Calculated properties

WMoS4, sheet, +6% uniaxial strain in its plane, at right angles to a shortest lattice vector, other dimensions held; DFT (PBE); electron affinity: 4.45 eV
Pb3SnO (Pm-3m); LAK (remark: doubtful); mean density of states in a window of roughly ±0.2 eV centred on E_F: 0.203 states/eV per atom
InGaSe3 (R-3); DFT (PBE); stiffness matrix element C44: 10.04 GPa; Hill-averaged Poisson ratio: 0.378; speed of sound (longitudinal, polycrystalline): 3.743 km s⁻¹; transverse elastic wave velocity in the polycrystal: 1.659 km s⁻¹; θ_D from the mean sound velocity: 192.0 K
Hf2WVO8 (Cmmm), ε_biax = +2% in the (100) plane; DFT (PBEsol); average volume per atom: 12.1 Å^3/atom
Te3MoO12 (R-3), +1% (0001) biaxial strain, out-of-plane dimension fixed; HSE06@PBE; calculated min. direct gap: 3.015 eV
Pd3Ta (I4/mmm), using the Pd3Cu cell parameters; EAM (force field); stiffness matrix element C44: 131.6 GPa; Hill-averaged Poisson ratio: 0.416; speed of sound (longitudinal, polycrystalline): 5.518 km s⁻¹; transverse elastic wave velocity in the polycrystal: 2.095 km s⁻¹; θ_D from the mean sound velocity: 292.8 K
ordered Ga0.5Al0.5N (P3m1), ε_biax = -3% in the (0001) plane; PET-MAD-S 1.6 (machine-learned potential); lowest zone-centre optic mode frequency (negative when imaginary): 184.9 cm⁻¹
HfZrSe3Te (P3m1); rev-vdW-DF2; average volume per atom: 26.3 Å^3/atom
GaAlO3 (Cm), at p = 6 GPa; DFT (PBEsol) (remark: doubtful); harmonic mean of the directional hole effective masses: 3.211 mₑ
ordered Ba0.5Sr0.5HfO3 (P4/mmm), uniaxial strain ∥ [010]: +2%, transverse dimensions constant; DFT (PBE); m_e*: 0.48 mₑ
BaAs2 (P6/mmm), using the BaSi2 cell parameters; DFT (PBEsol); mean density of states in a window of roughly ±0.2 eV centred on E_F: 0.310 states/eV per atom
ordered Hf0.5Ti0.5Ge (R-3m); LDA (VWN); mean density of states in a window of roughly ±0.2 eV centred on E_F: 0.293 states/eV per atom; ⟨v_F⟩: 3.843 10⁵ m/s
LiSbTe2 (Fd-3m); SCAN; calculated energy gap: 1.00 eV
CaMn2Pb2 (I4/mmm), spins ferromagnetic; r²SCAN+rVV10; net spin moment: 1.61 Bohr magnetons per atom
NbReTe4 (P-6m2); rev-vdW-DF2; D_calc: 8.441 g/cm³; mean nearest-neighbour distance: 2.754 Å; a: 3.652 Å; c-axis lattice parameter: 13.45 Å; avg. NN distance at the Te site (3 neighbors): 2.754 Å
TaW3S2Se6 (Pm); r2SCAN meta-GGA; calculated energy gap: 0.00 eV